[HSE06] RhRu₂ScB₂ (#65): density of states within about 0.2 eV of the Fermi level = 0.326 states/eV per atom
[PBEsol] HfMgO₃ (#161): formation energy = -3.30 eV/atom
[revTPSS] Mg₂SrO₃ (#71) (remark: doubtful: it includes the strain energy of another functional's geometry): formation energy = -2.72 eV/atom
[HSE06+D3(BJ)] Pt₄HfSe₉Te (#156), (0001) in-plane biaxial strain of +0.8%: density of states within about 0.4 eV of the Fermi level = 0.151 states/eV per atom, energy relative to the unstrained cell = 1.508 meV/atom, mean in-plane stress, positive in tension = 1.521 GPa
[SCAN+rVV10] Rb2AgInI4 (P2/m): electron effective mass = 0.41 m_e
[PBEsol] ZnAl2HfO6 (R3): calculated smallest direct gap = 4.301 eV
[PET-OMat-S (machine-learned potential)] HfTiSn (I4mm): volume = 20.3 Å³/atom
[PBEsol] Ti2NbW3N6 (R3): resistivity at 300 K = 18.7 μΩ cm
[Stillinger-Weber (force field)] Hg4Se3S (Amm2), at 3 GPa (remark: without LO-TO splitting): highest zone-center phonon = 360 cm-1
[r2SCAN] BiSnIn (#216): volume = 33.7 Å³/atom
[MACE-MPA-0 (machine-learned potential)] PdPtSi₄ (#123), under 5 GPa pressure: lowest optical phonon at the zone centre (negative if imaginary) = 17.25 cm⁻¹
[HSE06] BaGe₂O₃ (#74): density = 4.898 g/cm³, mean distance to the nearest neighbour = 2.013 Å, lattice constant a = 6.274 Å, lattice constant b = 7.864 Å, lattice constant c = 9.086 Å, mean distance from the Ge site to its 3 nearest neighbours = 1.883 Å
[PBEsol+SOC] PtTe₅ (#10) (remark: doubtful: it includes the strain energy of another functional's geometry): formation energy = -0.15 eV/atom
[PBEsol] MgCdAs4 (P2221), 2 + 2 superlattice: bulk modulus = 43 GPa
[HSE12+SOC] SnSbTe3 (P21/m), on the lattice of GeSbTe3: calculated band gap = 0.00 eV
[PBEsol] AgMgSr₄ (#123), same cell size and shape as Ca₄MgAg: resistivity times mean free path, ρλ (along c) = 19.72 10⁻¹⁶ Ω m²
[rVV10] PN2F5 (P1): formation energy = -1.94 eV/atom
[r2SCAN] Hg₇Se₅Te₂ (#166): lowest optical phonon at the zone centre (negative if imaginary) = -76.12 cm⁻¹
[HSE06] LiZnSO4F (C2/c): calculated band gap = 6.58 eV
[HSE06] CaAsPN4 (Cc): calculated band gap = 4.49 eV
[EAM (force field)] CuPd₂Fe (#123) (remark: without LO-TO splitting): highest zone-center phonon = 245 cm-1
[PET-OMat-S (machine-learned potential)] GaIn₄BSb₆ (#21): shear modulus (Hill average) = 21.63 GPa, Young's modulus (Hill average) = 55.55 GPa, Poisson's ratio (Hill average) = 0.284, Vickers hardness (empirical estimate) = 3.267 GPa, longitudinal speed of sound in a polycrystal = 3.606 km/s, transverse speed of sound in a polycrystal = 1.981 km/s
[HSE06+D3(BJ)] Sn₂ZrS₄Se₂ (#156), +3% strain along the [112̄0] axis, no transverse cell relaxation: lowest optical phonon at the zone centre (negative if imaginary) = 25.50 cm⁻¹
[PBEsol] white tin (Sn), (100) in-plane biaxial strain of +1.6%: lowest optical phonon at the zone centre (negative if imaginary) = 41.33 cm⁻¹